Computed values

| Compound | Space group | System | Functional | Remark | Result |
|---|---|---|---|---|---|
| hexagonal Ni₂SnSb | No. 187 | - | DFT-LDA | - | density of states within about 0.2 eV of the Fermi energy 0.485 states/eV per atom; mean Fermi velocity ⟨vF⟩ 6.636 10⁵ m/s |
| tetragonal Ni₂B | No. 140 | uniaxial strain ∥ [001]: +2.4% | r2SCAN meta-GGA | - | density of states within about 0.2 eV of the Fermi energy 0.558 states/eV per atom; energy relative to the unstrained structure 4.344 meV/atom; σ_uniaxial (tensile > 0) 6.826 GPa |
| ZrWSe3Te | P3m1 | at 4 GPa | rVV10 | - | density of states within about 0.2 eV of the Fermi energy 0.568 states/eV per atom |
| orthorhombic HfTaTi₂N₄ | No. 25 | - | LDA (VWN) | - | density of states within about 0.2 eV of the Fermi energy 0.435 states/eV per atom |
| CaSb2 | P21/m | - | HISS | doubtful: it relaxed to a cell whose proportions differ from the given one's by over 8% | density of states within about 0.2 eV of the Fermi energy 0.090 states/eV per atom |
| tetragonal ScNb₂Si | No. 123 | at the lattice parameters of ScNb₂Al | LAK | - | density of states within about 0.2 eV of the Fermi energy 0.764 states/eV per atom |
| Ni5SbTe2 | I4/mmm | - | HISS | - | density of states within about 0.2 eV of the Fermi energy 0.339 states/eV per atom |
| SnVS4 | R3m | on the lattice of SnMoS4 | optB88-vdW | - | density of states within about 0.2 eV of the Fermi energy 0.391 states/eV per atom; spin polarization near EF -37.40 %; highest spin moment of any atom 0.982 μ_B |